Simulation summary

[optB86b-vdW] dinickel silicide (Ni2Si) (Fm-3m), constrained to the Pd2Si lattice (remark: without LO-TO splitting): top zone-centre optical mode = 253 1/cm
[GGA-PBEsol] BaYPdNiO5 (P4mm): average volume per atom = 12.6 A^3/atom
[GGA-PBEsol] 6H hexagonal perovskite Ba3SrTa2O9, +0.8% biaxial strain parallel to (0001) (remark: doubtful): hole effective mass (harmonic mean over directions) = 3.576 m_0
[r²SCAN] SrRuTeO6 (P312): hole effective mass (harmonic mean over directions) = 1.761 m_0, max. atomic spin moment ms = 1.300 μ_B
[HSE06] GaBN2 (P-4m2): cell length a = 2.815 Å, c-axis lattice parameter = 4.209 Å, crystal density = 5.402 g/cm³, mean NN distance = 1.703 Å, minimum distance from N to its nearest neighbors = 1.640 Å, longest N–neighbour distance in the first coordination sphere = 1.640 Å
[GGA-PBEsol] MnAu9Pt2 intermetallic (P4/mmm): density of states within about 0.4 eV of the Fermi energy = 0.431 states/eV per atom, near-EF spin polarization = -15.60 %, max. atomic spin moment ms = 4.007 μ_B
[PET-OMat-S (machine-learned potential)] Ti3Sn intermetallic (Pm-3m), +2.4% biaxial strain parallel to (110): E_strained − E_unstrained = 9.854 meV/atom, avg. in-plane stress (+ = tension) = 3.825 GPa
[r²SCAN] beryllium aluminum phosphide (BeAl2P2) (P63/mmc): average volume per atom = 17.0 A^3/atom
[GW (G₀W₀@HSE06)] MoF6 (Im-3m), at 6 GPa: theoretical Eg = 8.65 eV
[sX-LDA] silver aluminum bismuth selenide (AgAl3Bi2Se2) (P-4m2), at 2 GPa (remark: doubtful: the gap is so narrow that the bands may be crossed or inverted): theoretical Eg = 0.14 eV
[HSE06] NbAuIn (P63/mmc): bulk elastic modulus = 153 GPa
[rVV10] C8H10 (P21/c) (remark: doubtful): hole effective mass (harmonic mean over directions) = 5.579 m_0
[SevenNet-l3i5 (machine-learned potential)] Pb4HgSeTe4 (I4/mmm): lowest zone-centre optic mode frequency (negative when imaginary) = -38.02 1/cm
[EAM (force field)] Pd5Al intermetallic (Pmmn): lowest zone-centre optic mode frequency (negative when imaginary) = 55.34 1/cm
[r2SCAN+D3(BJ)] Mo6Al7 intermetallic (R-3m), -1% axial strain in the [0001] direction: density of states within about 0.4 eV of the Fermi energy = 0.516 states/eV per atom, E_strained − E_unstrained = 1.683 meV/atom, σ (uniaxial, tension positive) = -3.608 GPa
[r²SCAN] CrRh2 (Cm): average volume per atom = 13.0 A^3/atom